DFT results

* monoclinic hafnium oxide [P2₁/c, No. 14], chromium substituting for hafnium, total spin moment of 2 μB in the 0 charge state and 3 μB in the -1 charge state: HSE06 (remark: such barriers missed their lab check, and real ones can be far lower) E_b,n (classical, CC diagram, q = 0 before capture) 1.65 eV, electron capture barrier from Marcus theory (initial charge state 0) 2.06 eV
* Si (silicon), vanadium interstitial, total spin moment of 3 μB in the +2 charge state and 4 μB in the +1 charge state: r2SCAN (remark: this level is far from its measurements; such barriers missed their lab check, and real ones can be far lower) classical barrier for hole capture at charge state +1 (configuration-coordinate diagram) 0.42 eV, activation barrier for capture of a hole at charge +1, Marcus model 0.46 eV
* α-quartz silica [P3₂21, No. 154], osmium substituting for silicon, total spin moment of 2 μB in the +2 charge state and 1 μB in the +1 charge state: DD-r2SCAN (remark: the spin is unsure; such barriers missed their lab check, and real ones can be far lower) classical barrier for hole capture at charge state +1 (configuration-coordinate diagram) 0.21 eV, activation barrier for capture of a hole at charge +1, Marcus model 0.14 eV
* InGaZnO4 [P2/m], P on O's site, with its cations ordered, on the O site with 2 Ga + 2 Zn neighbours at a mean 2.03 Å, net spin 1 μB at charge 0 and 0 μB at charge -1, in a metastable form at charge -1: HISS (remark: one charge is never the lowest (negative U); such barriers missed their lab check, and real ones can be far lower) E_b,n (classical, CC diagram, q = 0 before capture) 0.00 eV, electron capture barrier from Marcus theory (initial charge state 0) 0.01 eV, classical barrier for hole capture at charge state -1 (configuration-coordinate diagram) 1.34 eV, activation barrier for capture of a hole at charge -1, Marcus model 0.91 eV
* wurtzite GaN [P63mc], interstitial Ni, net spin 1 μB at charge +1 and 0 μB at charge 0: DD-r2SCAN (remark: from an extrapolated curve; such barriers missed their lab check, and real ones can be far lower) E_b,n (classical, CC diagram, q = +1 before capture) 0.05 eV, classical barrier for hole capture at charge state 0 (configuration-coordinate diagram) 1.83 eV
* 4H-silicon carbide, copper substituting for silicon, at the h site of Si, total magnetic moment 2 μ_B for q = -1 and 1 μ_B for q = -2: HSE06 (remark: from an extrapolated curve; such barriers missed their lab check, and real ones can be far lower) E_b,n (classical, CC diagram, q = -1 before capture) 0.88 eV, classical barrier for hole capture at charge state -2 (configuration-coordinate diagram) 2.45 eV
* wurtzite ZnO [P63mc], Pd on Zn's site, net spin 3 μB at charge +1 and 2 μB at charge 0: r2SCAN (remark: from an extrapolated curve; such barriers missed their lab check, and real ones can be far lower) E_b,n (classical, CC diagram, q = +1 before capture) 0.00 eV
* monoclinic gallium oxide, nitrogen interstitial, spin magnetic moments of 0 and 1 μB in charge states +3 and +2, respectively, metastable in charge state +3: r2SCAN (remark: the same atoms are lower as another defect; from an extrapolated curve; such barriers missed their lab check, and real ones can be far lower) E_b,n (classical, CC diagram, q = +3 before capture) 0.20 eV
* ZnSe (zinc selenide), nickel substituting for zinc, total spin moment of 2 μB in the 0 charge state and 1 μB in the -1 charge state: HISS (remark: such barriers missed their lab check, and real ones can be far lower) E_b,n (classical, CC diagram, q = 0 before capture) 0.58 eV, electron capture barrier from Marcus theory (initial charge state 0) 0.54 eV
* AlN (aluminum nitride), nitrogen antisite on the aluminum site, total spin moment of 1 μB in the -1 charge state and 2 μB in the -2 charge state: HSE06 (remark: the carrier changes its orbital on the way; one vibration describes it poorly; such barriers missed their lab check, and real ones can be far lower) E_b,n (classical, CC diagram, q = -1 before capture) 0.31 eV
* α-alumina, iridium interstitial, spin magnetic moments of 0 and 1 μB in charge states +3 and +2, respectively, metastable in charge state +2: HSE06 (remark: the same atoms are lower as another defect; the carrier changes its orbital on the way; from an extrapolated curve; such barriers missed their lab check, and real ones can be far lower) E_b,n (classical, CC diagram, q = +3 before capture) 0.42 eV
* β-Si3N4 [P63/m], P on N's site, on the N site with 3 Si neighbours at a mean 1.73 Å, net spin 1 μB at charge +1 and 0 μB at charge 0, in a metastable form at charge 0: HISS (remark: one charge is never the lowest (negative U); such barriers missed their lab check, and real ones can be far lower) classical barrier for hole capture at charge state 0 (configuration-coordinate diagram) 1.10 eV, activation barrier for capture of a hole at charge 0, Marcus model 0.86 eV
* bixbyite In2O3 [Ia-3], vacancy of In, on the In site with 6 O neighbours at a mean 2.19 Å, net spin 2 μB at charge +1 and 1 μB at charge 0: r2SCAN (remark: the same atoms are lower as another defect; the host also self-traps holes; such barriers missed their lab check, and real ones can be far lower) classical barrier for hole capture at charge state 0 (configuration-coordinate diagram) 0.01 eV, activation barrier for capture of a hole at charge 0, Marcus model 0.01 eV
* InP (indium phosphide), iridium substituting for indium, total spin moment of 0 μB in the +2 charge state and 1 μB in the +1 charge state: HISS (remark: from an extrapolated curve; such barriers missed their lab check, and real ones can be far lower) E_b,n (classical, CC diagram, q = +2 before capture) 1.43 eV
* m-zirconia, zirconium-site vacancy, total spin moment of 0 μB in the 0 charge state and 1 μB in the -1 charge state: HSE06 (remark: a lower electronic state was found; one vibration describes it poorly; from an extrapolated curve; such barriers missed their lab check, and real ones can be far lower) E_b,n (classical, CC diagram, q = 0 before capture) 0.08 eV, electron capture barrier from Marcus theory (initial charge state 0) 0.00 eV